Compound	Space group	Theory	Result
Ca2MgSi2	P4/mbm	DFT (r2SCAN)	magnetisation 0.052 T; spin polarisation at Fermi level 27 %
orthorhombic TlZnPuTe<sub>3</sub>	Cmcm	r²SCAN+rVV10	magnetisation 0.30 T
monoclinic YbMnF<sub>5</sub>	C2/c	r²SCAN+U	magnetisation 0.44 T
hexagonal Y<sub>2</sub>Fe<sub>3</sub>Rh	P6<sub>3</sub>/mmc	DFT (r2SCAN)	magnetisation 0.77 T; spin polarisation at Fermi level -34 %